{"formula": "tetragonal V5Ru2Fe", "sg": "I4/mmm", "xc": "DFT (PBEsol)", "remark": "without LO-TO splitting", "highest optical phonon frequency at Γ [1/cm]": 325}
{"formula": "orthorhombic Zr4AgAu3Zn8", "sg": "Imm2", "xc": "HSEsol", "theoretical electronic band gap [eV]": 0.00}
{"formula": "tetragonal W4Rh5Zn(101) slab", "sg": "P4/mmm", "case": "5.4 Å slab", "xc": "AM05", "WF [eV]": 4.03}
{"formula": "In5PAsSb3", "sg": "Imm2", "case": "neutral Sb vacancy (site 1 of 3), 30-atom cell, from the pure elements", "xc": "r2SCAN meta-GGA", "ΔEf [eV]": 2.50}
{"formula": "tetragonal MgWRh2(110) slab", "sg": "P4/mmm", "case": "10.1 Å slab", "xc": "HISS", "remark": "doubtful: it includes the strain energy of another functional's geometry", "E_surf [J/m²]": 2.08}
{"formula": "3R delafossite YCuO2", "xc": "DFT (PBEsol)", "a [Å]": 3.514, "unit cell dimension c [Å]": 16.89, "density ρ [g/cm3]": 5.087, "average nearest-neighbor distance ⟨dNN⟩ [Å]": 1.917, "smallest interatomic separation [Å]": 1.800, "measured": "a = 3.533, c = 17.136 Å (delafossite)"}
{"formula": "RbAg3Te2", "sg": "C2/m", "xc": "rev-vdW-DF2", "theoretical electronic band gap [eV]": 1.62}
{"formula": "tetragonal Mg4ScSe5", "sg": "I4/mmm", "xc": "SOGGA", "D(E) averaged from about 0.2 eV below to about 0.2 eV above EF [states/eV per atom]": 0.234}
{"formula": "tetragonal CsNa2SbSe4", "sg": "I-42m", "case": "arsenic dopant on a selenium site (As_Se), 1 in every 16 substituted", "xc": "PBEsol+D3(BJ)", "net μ_spin per cell [μB]": 1, "largest on-site spin moment [μB]": 0.715}
{"formula": "tetragonal Ni3Au4", "sg": "I4/mmm", "case": "palladium dopant on a gold site (Pd_Au) (13-fold site), 1 in every 20 substituted", "xc": "r2SCAN meta-GGA", "a [Å]": 2.838, "unit cell dimension c [Å]": 25.23, "mean dopant–neighbour distance over the 13 closest atoms [Å]": 2.815, "lattice volume change on a per-atom basis [%]": -0.241}
{"formula": "monoclinic TiMo3S2Te6", "sg": "Pm", "case": "iron dopant on a molybdenum site (Fe_Mo) (next to 2 S and 4 Te), 1 in every 6 substituted", "xc": "SOGGA11", "remark": "doubtful: it includes the strain energy of another functional's geometry", "ΔE_sub [eV]": 1.46}
{"formula": "LiMgH3", "sg": "R-3", "case": "(11-20) surface, 5.0 Å film", "xc": "r2SCAN meta-GGA", "CBM depth below vacuum [eV]": 1.78}